{"formula": "orthorhombic Sc3OsC3", "sg": "#63", "xc": "r²SCAN", "interband ε2 (0.5 eV)": 45, "interband ε2 (0.75 eV)": 28, "interband ε2 (1 eV)": 21, "interband ε2 (1.25 eV)": 14, "interband ε2 (1.5 eV)": 9.7, "interband ε2 (2 eV)": 11}
{"formula": "K2AuAs", "sg": "Cmcm", "xc": "r²SCAN+rVV10", "mean Bader basin volume (K) [Å³]": 22.3, "mean Bader basin volume (Au) [Å³]": 32.5, "mean Bader basin volume (As) [Å³]": 37.3}
{"formula": "RbAlCl4", "sg": "Pnma", "xc": "r²SCAN+rVV10", "volume [Å³ per atom]": 29.1}
{"formula": "ZrCuZn11", "sg": "C2/m", "xc": "r²SCAN", "field gradient Vzz (Zr) [×10²¹ V/m²]": -1.30, "field gradient's asymmetry (Zr)": 0.11, "quadrupole coupling size (Zr) [MHz]": 5.53, "highest NQR line (Zr) [MHz]": 1.65, "field gradient Vzz (Cu) [×10²¹ V/m²]": -1.17, "field gradient's asymmetry (Cu)": 0.53}
{"formula": "hexagonal HfAg2Zn3", "sg": "#191", "xc": "r²SCAN", "plasma frequency [eV]": 4.66, "rms Fermi velocity [×10⁵ m/s]": 6.77, "resistivity times mean free path [×10⁻¹⁶ Ω m²]": 16.1, "lowest plasma frequency [eV]": 3.99, "highest plasma frequency [eV]": 5.78, "resistivity times mean free path along best axis [×10⁻¹⁶ Ω m²]": 11.4}
{"formula": "monoclinic Na2Ca3CeSe6", "sg": "#12", "xc": "r²SCAN+rVV10", "mean Bader charge (Na) [e]": 0.85, "mean Bader charge (Ca) [e]": 1.49, "mean Bader charge (Ce) [e]": 1.88, "mean Bader charge (Se) [e]": -1.34}
{"formula": "tetragonal BaMn4O8", "sg": "#87", "xc": "r²SCAN+U", "electrons per atom (filled shells, Ba 5p)": 5.9, "band centre from the Fermi level (filled shells, Ba 5p) [eV]": -12.76, "electrons per atom (filled shells, Mn 3d)": 4.8, "band centre from the Fermi level (filled shells, Mn 3d) [eV]": -4.78, "electrons per atom (filled shells, O 2p)": 5.0, "band centre from the Fermi level (filled shells, O 2p) [eV]": -4.21}
{"formula": "monoclinic Nb2Mn4Zn3C3", "sg": "#15", "xc": "r²SCAN", "states at the Fermi level [per eV per atom]": 0.33}